compound, space group, functional, electron effective mass [electron masses]
Pb4TiO6, Cc, r²SCAN, 1.10
NaYP4O12, P21/c, r²SCAN, 0.59
CdVO3, Pnma, r2SCAN+U, 2.70
BaVO2(AsO4), P21/c, r²SCAN, 15.00
RbMnPdCl6, Cm, r2SCAN+U+rVV10, 0.17
RbTlI2, R-3m, r2SCAN+rVV10, 0.45
Tl2InUI6, R3, r2SCAN+U, 1.30
Rb3Na3MnBr8, R-3m, r2SCAN+U+rVV10, 0.40
Ba3(PSe4)(PO4), P-1, r²SCAN, 0.73
NaBiWO4(SeO4), I-4, r²SCAN, 1.30
Sr2InUS6, R3, r2SCAN+rVV10, 2.30
Eu5(BO3)3F, Pnma, r²SCAN, 0.68